Calculated properties

r2SCAN with HSE06 band edges gives a N atom occupying an O lattice site (N_O) in Y6MoO12 in R-3, No. 148 (18f site at (0.04, 0.18, 0.89)) a transition level above valence band (+3/+2) of 1.36 eV and a transition level below conduction band (+3/+2) of 2.28 eV. r2SCAN with HSE06 band edges gives a F atom occupying an O lattice site (F_O) in perovskite LaRhO3 (8d site (0.2, 0.55, 0.7), growth conditions most favorable to the defect) (remark: further charges may be stable) a formation energy with Fermi level in mid gap of 1.22 eV. r2SCAN+rVV10 gives a (10-4) slab of Ba2GeTe2S2 in P2_1/m, No. 11 (terminated by Ba0.5Te0.5 (out of Ba2GeTe2S2), with a half-occupied layer of Ba2GeTe2S2, Ba1.5GeTe1.5S2 (out of Ba2GeTe2S2) and Ba2GeTe2S2 beneath, from the bulk band edges) an ionization energy of 3.52 eV. r²SCAN predicts that a (0001) slab of ErPtSn in P-62m, No. 189 (Er3Pt-terminated, with Pt2Sn3 beneath) has a work function of 3.22 eV. r2SCAN+rVV10 with HSE06 band edges predicts that a Li atom occupying a Cd lattice site (Li_Cd) in wurtzite CdTe (growth conditions giving the lowest defect formation energy) has a formation energy with Fermi level at valence band top (charge +1) of 1.25 eV, a formation energy with Fermi level at valence band top (charge 0) of 0.90 eV and a formation energy with Fermi level at valence band top (charge -1) of 0.97 eV. PBE0 predicts that a C atom occupying an Al lattice site (C_Al) in alpha-Al2O3 has a metastable transition level above valence band (-1/-2) of 6.60 eV. r2SCAN with HSE06 band edges gives an Al atom occupying a Hf lattice site (Al_Hf) in Ba3HfF10 in Cmcm, No. 63 (remark: further charges may be stable) a transition level above valence band (0/-1) of 3.43 eV and a transition level below conduction band (0/-1) of 5.52 eV. HSE06 gives a Si atom occupying a B lattice site (Si_B) in BaAl2O(BO3)2 in R32, No. 155 a transition level above valence band (+1/0) of 3.30 eV, a transition level below conduction band (+1/0) of 3.08 eV, a transition level above valence band (0/-1) of 4.57 eV and a transition level below conduction band (0/-1) of 1.82 eV. r²SCAN predicts that the (111) surface of Ba12V4O19 in C2/m (ending in 2 O over Ba and BaO2) has a work function of 2.41 eV. r²SCAN gives a (101) slab of SrSc2S4 in Pnma, No. 62 (S-terminated, with ScS beneath and, on the other side, S-terminated, with ScS, S and S beneath) a mean surface energy of 0.78 J/m², a filled surface states above valence top of 0.17 eV and a mean tensile surface stress averaged over directions of 0.5 N/m. r²SCAN gives a (101) slab of ZrTi3Cu2 in P4mm, No. 99 (terminated by a half-occupied layer of Cu, with Cu and ZrTi beneath) a work function of 3.94 eV. r2SCAN+rVV10 gives a (10-12) slab of InGeSe3 in P-31m, No. 162 (Se-terminated, with Se, InGe, Se and Se beneath) an outer atoms move out from slab middle (Se) of -0.06 Å. r²SCAN gives La on Hf's site next to Y on Zr's site in HfZrO4 in Pc (an ordered alloy) a binding energy (positive if they attract) (La_Hf(-1) + Y_Zr(-1) → La_Hf–Y_Zr(-2)) of -0.09 eV. r2SCAN with HSE06 band edges gives a Li atom occupying a Zn lattice site (Li_Zn) in ZnSc2S4 in Fd-3m, No. 227 a transition level above valence band (0/-1) of 0.05 eV and a transition level below conduction band (0/-1) of 1.52 eV. r²SCAN predicts that a (110) slab of Ga8As7P in F-43m, No. 216 (Ga4As4-terminated, with Ga4As3P beneath and, on the other side, Ga4As3P-terminated, with Ga4As4 beneath) has a mean surface energy of 0.73 J/m² and a mean tensile surface stress averaged over directions of 0.6 N/m. r2SCAN with HSE06 band edges predicts that Sn on Zn's site in Li2ZnSnSe4 in Pc has a transition level above valence band (-1/-2) of 2.53 eV and a transition level below conduction band (-1/-2) of 0.05 eV.